Computed values

When nickel gallate in #74 is calculated with Boltzmann equation in r2SCAN+U, the κ_C/(κ_P + κ_C) at T = 300 K (r2SCAN+U phonon BTE) is 1.24 % and the average frequency-normalised phonon broadening at 300 K from r2SCAN+U Boltzmann transport calculations is 1.05 %. We ran Boltzmann equation in r2SCAN+U on lanthanum(III) molybdate in #15 and found that its κ_C/(κ_P + κ_C) at T = 300 K (r2SCAN+U phonon BTE) is 32.00 %, its lattice thermal conductivity anisotropy κ_max/κ_min at 300 K (r2SCAN+U, BTE) is 1.36, its smallest principal value of the lattice thermal conductivity tensor at 300 K from the Boltzmann transport equation with r²SCAN+U is 1.21 W/mK, its average frequency-normalised phonon broadening at 300 K from r2SCAN+U Boltzmann transport calculations is 3.40 % and its average lattice thermal conductivity at 300 K from the Boltzmann transport equation with r2SCAN+U is 1.37 W/mK. When AuTaO4 in #2 is calculated with Boltzmann equation in r2SCAN+U, the κ_C/(κ_P + κ_C) at T = 300 K (r2SCAN+U phonon BTE) is 0.99 %, the lattice thermal conductivity anisotropy κ_max/κ_min at 300 K (r2SCAN+U, BTE) is 3.30, the smallest principal value of the lattice thermal conductivity tensor at 300 K from the Boltzmann transport equation with r²SCAN+U is 6.54 W/mK, the average frequency-normalised phonon broadening at 300 K from r2SCAN+U Boltzmann transport calculations is 1.00 %, the average lattice thermal conductivity at 300 K from the Boltzmann transport equation with r2SCAN+U is 15.65 W/mK and the mean phonon thermal conductivity κ_ph at 300 K and 20 nm grain size calculated using r2SCAN with a Hubbard U correction is 4.01 W/mK. We ran Boltzmann equation in r2SCAN+U on NiGeO3 in #148 and found that its κ_C/(κ_P + κ_C) at T = 300 K (r2SCAN+U phonon BTE) is 1.64 % and its average frequency-normalised phonon broadening at 300 K from r2SCAN+U Boltzmann transport calculations is 1.24 %. We ran Boltzmann equation in r2SCAN+U on Y5Mo2O12 in #5 and found that its κ_C/(κ_P + κ_C) at T = 300 K (r2SCAN+U phonon BTE) is 37.13 % and its average frequency-normalised phonon broadening at 300 K from r2SCAN+U Boltzmann transport calculations is 7.39 %. When CaZn3Ti4O12 in #204 is calculated with Boltzmann equation in r2SCAN+U, the κ_C/(κ_P + κ_C) at T = 300 K (r2SCAN+U phonon BTE) is 35.84 %, the lattice thermal conductivity anisotropy κ_max/κ_min at 300 K (r2SCAN+U, BTE) is 1.00, the smallest principal value of the lattice thermal conductivity tensor at 300 K from the Boltzmann transport equation with r²SCAN+U is 3.60 W/mK, the average frequency-normalised phonon broadening at 300 K from r2SCAN+U Boltzmann transport calculations is 4.38 %, the average lattice thermal conductivity at 300 K from the Boltzmann transport equation with r2SCAN+U is 3.60 W/mK and the mean phonon thermal conductivity κ_ph at 300 K and 20 nm grain size calculated using r2SCAN with a Hubbard U correction is 3.14 W/mK. We ran Boltzmann equation in r2SCAN+U on copper metavanadate in #2 and found that its κ_C/(κ_P + κ_C) at T = 300 K (r2SCAN+U phonon BTE) is 7.59 % and its mean fractional phonon linewidth ⟨Γ/ω⟩ at T = 300 K from r²SCAN+U is 2.8 %. When ZnAlCrO4 in Imma is calculated with Boltzmann equation in r2SCAN+U, the κ_C/(κ_P + κ_C) at T = 300 K (r2SCAN+U phonon BTE) is 1.25 % and the average frequency-normalised phonon broadening at 300 K from r2SCAN+U Boltzmann transport calculations is 0.71 %. We ran Boltzmann equation in r2SCAN+U on vanadium monoxide in #59 and found that its κ_C/(κ_P + κ_C) at T = 300 K (r2SCAN+U phonon BTE) is 0.17 % and its average frequency-normalised phonon broadening at 300 K from r2SCAN+U Boltzmann transport calculations is 0.53 %. We ran Boltzmann equation in r2SCAN+U on Ni2V2O7 in P21/c and found that its κ_C/(κ_P + κ_C) at T = 300 K (r2SCAN+U phonon BTE) is 5.76 % and its average frequency-normalised phonon broadening at 300 K from r2SCAN+U Boltzmann transport calculations is 1.45 %. We ran Boltzmann equation in r2SCAN+U on BaCu(AsO4)F in #19 and found that its κ_C/(κ_P + κ_C) at T = 300 K (r2SCAN+U phonon BTE) is 28.25 % and its mean fractional phonon linewidth ⟨Γ/ω⟩ at T = 300 K from r²SCAN+U is 4.0 %. We ran Boltzmann equation in r2SCAN+U on CuCr2O4 in I41/amd and found that its κ_C/(κ_P + κ_C) at T = 300 K (r2SCAN+U phonon BTE) is 8.00 % and its average frequency-normalised phonon broadening at 300 K from r2SCAN+U Boltzmann transport calculations is 2.60 %. When CaVO2 in #166 is calculated with Boltzmann equation in r2SCAN+U, the κ_C/(κ_P + κ_C) at T = 300 K (r2SCAN+U phonon BTE) is 0.00 % and the average frequency-normalised phonon broadening at 300 K from r2SCAN+U Boltzmann transport calculations is 0.70 %. When LiNiMnO4 in #74 is calculated with Boltzmann equation in r2SCAN+U, the κ_C/(κ_P + κ_C) at T = 300 K (r2SCAN+U phonon BTE) is 1.80 % and the mean fractional phonon linewidth ⟨Γ/ω⟩ at T = 300 K from r²SCAN+U is 0.8 %. When chromium tantalate in #12 is calculated with Boltzmann equation in r2SCAN+U, the κ_C/(κ_P + κ_C) at T = 300 K (r2SCAN+U phonon BTE) is 0.90 % and the average frequency-normalised phonon broadening at 300 K from r2SCAN+U Boltzmann transport calculations is 0.90 %. We ran Boltzmann equation in r2SCAN+U+rVV10 on CaCu2O4 in I41/a and found that its κ_C/(κ_P + κ_C) at T = 300 K (r2SCAN+U phonon BTE) is 1.66 %, its smallest principal value of the lattice thermal conductivity tensor at 300 K from the Boltzmann transport equation with r²SCAN+U is 17.09 W/mK, its lattice thermal conductivity anisotropy κ_max/κ_min at 300 K (r2SCAN+U, BTE) is 1.30, its average frequency-normalised phonon broadening at 300 K from r2SCAN+U Boltzmann transport calculations is 0.90 % and its average lattice thermal conductivity at 300 K from the Boltzmann transport equation with r2SCAN+U is 18.82 W/mK. We ran Boltzmann equation in r2SCAN+U on ZrVO4 in #13 and found that its κ_C/(κ_P + κ_C) at T = 300 K (r2SCAN+U phonon BTE) is 5.77 %. When Y2CuGe4O12 in P-1 is calculated with Boltzmann equation in r2SCAN+U, the κ_C/(κ_P + κ_C) at T = 300 K (r2SCAN+U phonon BTE) is 11.94 % and the mean fractional phonon linewidth ⟨Γ/ω⟩ at T = 300 K from r²SCAN+U is 2.2 %. When wolframite-type MnMoO4 in P2/c is calculated with Boltzmann equation in r2SCAN+U, the κ_C/(κ_P + κ_C) at T = 300 K (r2SCAN+U phonon BTE) is 7.67 % and the mean fractional phonon linewidth ⟨Γ/ω⟩ at T = 300 K from r²SCAN+U is 2.4 %. We ran Boltzmann equation in r2SCAN+U on SrFe2(SeO3)4 in #10 and found that its κ_C/(κ_P + κ_C) at T = 300 K (r2SCAN+U phonon BTE) is 9.72 % and its average frequency-normalised phonon broadening at 300 K from r2SCAN+U Boltzmann transport calculations is 2.44 %. When mullite-type YMn2O5 is calculated with Boltzmann equation in r2SCAN+U, the κ_C/(κ_P + κ_C) at T = 300 K (r2SCAN+U phonon BTE) is 4.00 % and the average frequency-normalised phonon broadening at 300 K from r2SCAN+U Boltzmann transport calculations is 1.00 %. We ran Boltzmann equation in r2SCAN+U on BaNi2(AsO4)2 in #148 and found that its κ_C/(κ_P + κ_C) at T = 300 K (r2SCAN+U phonon BTE) is 7.78 % and its mean fractional phonon linewidth ⟨Γ/ω⟩ at T = 300 K from r²SCAN+U is 2.1 %. We ran Boltzmann equation in r2SCAN+U on Ni2Te3O8 in #15 and found that its κ_C/(κ_P + κ_C) at T = 300 K (r2SCAN+U phonon BTE) is 10.07 % and its average frequency-normalised phonon broadening at 300 K from r2SCAN+U Boltzmann transport calculations is 2.22 %. We ran Boltzmann equation in r2SCAN+U on quadruple perovskite YCu3Mn4O12 and found that its κ_C/(κ_P + κ_C) at T = 300 K (r2SCAN+U phonon BTE) is 6.28 % and its average frequency-normalised phonon broadening at 300 K from r2SCAN+U Boltzmann transport calculations is 1.43 %.